Simulation summary

With DFT (r2SCAN), we obtain for SrPd₃AuIn (P-6m2) a formation energy of -0.62 eV/atom.

With DFT (r2SCAN), we obtain for Ba₃Cu₃Zn₈ (Immm) a formation energy of -0.13 eV/atom.

With r²SCAN+rVV10, we obtain for C₂₀H₂₀Cl₁₄Hg₃N₄ (P-1) a formation energy of -0.29 eV/atom.

With DFT (r2SCAN), we obtain for NiCuZnAl (P4mm) a formation energy of -0.33 eV/atom.

Calculations on Ca₃Pd₇Zn₂ (R-3m) with DFT (r2SCAN) yield a formation energy of -0.69 eV/atom.

Calculations on K₃Sc₂PaSe₆ (C2/m) with r²SCAN+rVV10 yield a formation energy of -1.77 eV/atom.

Calculations on Ti₂MnPtC (P4/mmm) with DFT (r2SCAN) yield a formation energy of -0.71 eV/atom.

Calculations on Cs₂CeI₆ (Fm-3m) with r²SCAN+rVV10 yield a formation energy of -1.58 eV/atom.